Ni6IrZn2 intermetallic (C2/m); r2SCAN; states at the Fermi level: 0.88 per eV per atom
Ca2Pd3P (calcium palladium phosphide) (R-3m); r2SCAN; states at the Fermi level: 0.44 per eV per atom
Sr3Ga3Al2 intermetallic (Pnma); r2SCAN; states at the Fermi level: 0.42 per eV per atom
Ti4Ru3Ga (P4/mmm); r2SCAN; states at the Fermi level: 0.47 per eV per atom
LaZnGeF (P4/nmm); r2SCAN; states at the Fermi level: 0.071 per eV per atom
Au4ZnBi (P4/mmm); r2SCAN; states at the Fermi level: 0.29 per eV per atom
Hf5Rh6In intermetallic (Immm); r2SCAN; states at the Fermi level: 0.59 per eV per atom
As4 Ni3 Pd1 Ti1 Zr2 (Pm); r2SCAN; states at the Fermi level: 0.20 per eV per atom